a-Hf0.85Nb0.08Ta0.07O2.075 by r2SCAN (remark: a learned potential made the glass) → static dielectric constant ε0 19.5
amorphous Sn70Al30 oxide by r2SCAN (remark: a learned potential made the glass) → static dielectric constant ε0 12.7
amorphous In53Al30Ga11Si6 oxide by r2SCAN (remark: a learned potential made the glass) → static dielectric constant ε0 13.3
amorphous Hf68Lu32 oxide by r²SCAN+rVV10 (remark: a learned potential made the glass) → mass density ρm 9.434 g/cm^3, elastic modulus 133 GPa, average coordination number of the cations 6.29, average bond length d_avg 2.147 Å, formation energy -3.75 eV atom⁻¹
amorphous C42Si42N16 at 2.716 g/cm³ by r²SCAN+rVV10 (remark: a learned potential made the glass) → elastic modulus 250 GPa, average coordination number Z 3.65, average bond length d_avg 1.832 Å, formation energy -0.0224 eV atom⁻¹, pressure P -6.5 GPa
a-As33S49Sb18 by a learned potential → ρ_mass 3.686 g/cm^3, total atom concentration 35.60 atoms/nm³, MCN 2.528
a-Y0.45Ta0.24Ti0.22Sc0.09O1.85 by r2SCAN (remark: a learned potential made the glass) → static dielectric constant ε0 22.9
a-Ge6Se35Te59 by r²SCAN with HSE06's shift (remark: a learned potential made the glass) → n (λ = 1550 nm) 4.302